First-principles data

According to ωB97M-V/SMD//B3LYP-D4, the reaction SiF3-OSi(OH)3 + HO2⁻ (aq, Si-O cleavage, anion O-O bond kept, SiO2 cluster model) (3 further explicit waters, etchant at 1 mol/L, associative path) (remark: this method missed its lab check) has a ΔG(TS4) vs. separated reactants (2 H transfers, 25 °C) of -21.7 kJ mol⁻¹, a G_rel of the 4th intermediate (adduct, 25 °C, separated reactants as reference) of -23.5 kJ mol⁻¹, a free-energy difference at 25 °C (fifth intermediate, an adduct, minus separated reactants) of -34.7 kJ mol⁻¹, a free energy of the sixth transition state (Si-O bond breaking) relative to the isolated reactants at 25 °C of -28.3 kJ mol⁻¹ and a G_rel of the product complex (25 °C, reference: infinitely separated reactants) of -58.9 kJ mol⁻¹.
According to ωB97M-V/C-PCM//B3LYP-D4, the Si–N bond-breaking reaction between HF and Si(NH2)2(OH)-N(SiH3)2 (silicon nitride in the cluster approximation) under aqueous conditions (3 further explicit waters, etchant at 1 mol/L, associative path) (remark: this method missed its lab check; in ωB97M-V/SMD it lies below a neighboring minimum, so is no barrier from that side) has a G_rel of the 4th TS (H transfer, 25 °C, zero at separated reactants) of 11.9 kJ mol⁻¹.
At the PBE0-D3(BJ)/SMD//B3LYP-D4 level, the Si–N bond-breaking reaction between H3PO4 and Si(NH2)2F-N(SiH3)2 (silicon nitride in the cluster approximation) under aqueous conditions (3 further explicit waters, etchant at 1 mol/L, associative path) (remark: this method missed its lab check; in ωB97M-V/SMD it lies below a neighboring minimum, so is no barrier from that side) shows a G_rel of the 4th TS (H transfer, 25 °C, zero at separated reactants) of -72.1 kJ mol⁻¹.
According to r2SCAN-D4/SMD//B3LYP-D4, the cleavage of the Si-N bond in Si(NH2)2(OH)-NHSiH3 (Si3N4 cluster model) by aqueous HF in the presence of acetic acid (3 further explicit waters, etchant at 1 mol/L, its parts already together, associative path) (remark: this method missed its lab check) has a ΔG(TS4) vs. separated reactants (2 H transfers, 25 °C) of -24.6 kJ mol⁻¹, a G_rel of the 4th intermediate (adduct, 25 °C, separated reactants as reference) of -88.3 kJ mol⁻¹, a relative free energy ΔG of the Si–N bond-breaking transition state TS5 at 25 °C (separated reactants taken as zero) of -65.1 kJ mol⁻¹ and a G_rel of the product complex (25 °C, reference: infinitely separated reactants) of -104.2 kJ mol⁻¹.
At the PBE0-D3(BJ)/SMD//B3LYP-D4 level, the aqueous cleavage of the Si-F bond of Si(OSiH3)3-F (a cluster model of fluorinated SiO2) by water (3 further explicit waters, in pure water, associative path) (remark: this method missed its lab check) shows a Gibbs energy of the fourth transition state relative to the separated reactants (Si-F breaks and 2 H transfers, 25 °C) of 65.5 kJ/mol and a G_rel of the product complex (25 °C, reference: infinitely separated reactants) of 26.8 kJ mol⁻¹.
According to ωB97M-V/SMD//B3LYP-D4, H3PO4-assisted hydrolysis of the Si–N bond in the SiCN cluster model Si(NH2)3-NHSi(CH3)3 in aqueous solution (3 further explicit waters, etchant at 1 mol/L, associative path) (remark: this method missed its lab check) has a TS4 Gibbs free energy w.r.t. reactants at infinite separation (Si–O bond making, 25 °C) of -23.4 kJ mol⁻¹, a G_rel of the 4th intermediate (adduct, 25 °C, separated reactants as reference) of -56.3 kJ mol⁻¹, a free-energy difference at 25 °C (fifth intermediate, an adduct, minus separated reactants) of -77.5 kJ mol⁻¹, a Gibbs energy of the sixth transition state relative to the separated reactants (H transfer, 25 °C) of -72.2 kJ/mol, an INT6 adduct free energy at 25 °C referenced to infinitely separated reactants of -96.9 kJ mol⁻¹ and a Gibbs energy of the seventh transition state relative to the separated reactants (Si-N breaks, 25 °C) of -44.9 kJ/mol.
According to LC-ωPBE-D3(BJ)/SMD//B3LYP-D4, the aqueous etching reaction in which HF acts with H3PO4 to split the Si–N bond of SiF3-NHSiH3 (a model cluster for Si3N4) (3 further explicit waters, etchant at 1 mol/L, its parts already together, associative path) (remark: this method missed its lab check; no saddle was found, so a constrained structure stands in for it) has a G_rel of the 4th TS (Si–N bond-breaking step, 25 °C, separated reactants as reference) of -6.5 kJ mol⁻¹.
At the r2SCAN-D4/SMD//B3LYP-D4 level, hydrolytic Si–N scission by liquid H2O in a Si(NH2)(OH)2-NH2 cluster representing silicon nitride (3 further explicit waters, in pure water, associative path) (remark: this method missed its lab check) shows a G_rel of the 4th TS (Si–N bond-breaking step, 25 °C, separated reactants as reference) of -7.0 kJ mol⁻¹ and a G_rel of the product complex (25 °C, reference: infinitely separated reactants) of -50.4 kJ mol⁻¹.
At the ωB97M-V/C-PCM//B3LYP-D4 level, HF attack on a SiF3-SnH3 cluster representing SiGeSn with Si–Sn bond rupture in aqueous medium (3 further explicit waters, etchant at 1 mol/L, associative path) (remark: this method missed its lab check; in ωB97M-V/SMD it lies below a neighboring minimum, so is no barrier from that side) shows a G_rel of the 4th TS (H transfer, 25 °C, zero at separated reactants) of 41.3 kJ mol⁻¹.
At the r2SCAN-D4/SMD//B3LYP-D4 level, the aqueous cleavage of the Si-O bond of Si(OH)3-OAs(OH)2 (a cluster model of arsenic-doped oxide) by HF with H3O⁺ (3 further explicit waters, etchant at 1 mol/L, its parts already together, associative path) (remark: this method missed its lab check) shows a G_rel of the 4th TS (Si–O bond-breaking step, 25 °C, separated reactants as reference) of 22.8 kJ mol⁻¹ and a G_rel of the product complex (25 °C, reference: infinitely separated reactants) of -13.5 kJ mol⁻¹.
According to ωB97M-V/C-PCM//B3LYP-D4, hydrolysis of the Si–N bond in the SiCN cluster model Si(CH3)(NH2)2-NHSiH3 by H2O in aqueous solution (3 further explicit waters, in pure water, associative path) (remark: this method missed its lab check) has a G_rel of the 4th TS (Si–N bond-breaking step, 25 °C, separated reactants as reference) of 36.1 kJ mol⁻¹ and a G_rel of the product complex (25 °C, reference: infinitely separated reactants) of -24.4 kJ mol⁻¹.
According to LC-ωPBE-D3(BJ)/SMD//B3LYP-D4, NH3 attack on a Si(OSiH3)2F-OSiH3 cluster representing SiO2 with Si–O bond rupture in aqueous medium (3 further explicit waters, etchant at 1 mol/L, associative path) (remark: this method missed its lab check; the vibrations don't confirm a saddle) has a G_rel of the 4th TS (Si–O bond-breaking step, 25 °C, separated reactants as reference) of 70.6 kJ mol⁻¹.
At the ωB97M-V/SMD//B3LYP-D4 level, H3PO4-promoted Si–N hydrolysis of the silicon nitride model cluster Si(NH2)3-NH2 in water (3 further explicit waters, etchant at 1 mol/L, associative path) (remark: this method missed its lab check) shows a G_rel of the 4th TS (Si–N bond-breaking step, 25 °C, separated reactants as reference) of -38.8 kJ mol⁻¹ and a G_rel of the product complex (25 °C, reference: infinitely separated reactants) of -129.2 kJ mol⁻¹.
According to r2SCAN-D4/SMD//B3LYP-D4, the aqueous cleavage of the Si-N bond of Si(NH2)2(OH)-NHSiH3 (a cluster model of silicon nitride) by water (helped by NH4⁺) (3 further explicit waters, etchant at 1 mol/L, associative path) (remark: this method missed its lab check) has a G_rel of the 4th TS (Si–N bond-breaking step, 25 °C, separated reactants as reference) of -0.9 kJ mol⁻¹ and a G_rel of the product complex (25 °C, reference: infinitely separated reactants) of -70.0 kJ mol⁻¹.
According to ωB97M-V/C-PCM//B3LYP-D4, aqueous Si-O scission with HF2⁻ as the etching species (SiF3-OSi(OH)2F cluster for SiO2) (3 further explicit waters, etchant at 1 mol/L, associative path) (remark: this method missed its lab check) has a G_rel of the 4th TS (Si–O bond-breaking step, 25 °C, separated reactants as reference) of -34.0 kJ mol⁻¹ and a G_rel of the product complex (25 °C, reference: infinitely separated reactants) of -49.9 kJ mol⁻¹.
According to LC-ωPBE-D3(BJ)/SMD//B3LYP-D4, Si–Si scission by HF2⁻(aq) at SiF-Si in the Si(100) cluster model (dimer backbond, H-terminated Si9 cage) (3 further explicit waters, etchant at 1 mol/L, associative path) (remark: this method missed its lab check; in ωB97M-V/SMD it lies below a neighboring minimum, so is no barrier from that side) has a ΔG(TS4) vs. separated reactants (2 H transfers, 25 °C) of 71.8 kJ mol⁻¹.